PBEsol run on ordered Mg0.5Zn0.5S0.75Se0.25 (P3m1), (11-20) slab, 3.9 Å slab finished: E_vac − E_CBM = 3.22 eV
LAK run on Si2N2O (disilicon dinitride oxide), (110) slab, ~9 Å thick finished: E_vac − E_CBM = 2.67 eV
HSE06 run on BiSb3Te6, two-dimensional (2D) nanosheet (remark: doubtful: the run may have ended in a false, metastable or unconverged electronic or spin state) finished: E_vac − E_CBM = 4.16 eV
PBE run on Si (elemental silicon), (001) slab, H-passivated thin film, t = 9.5 Å finished: E_vac − E_CBM = 3.79 eV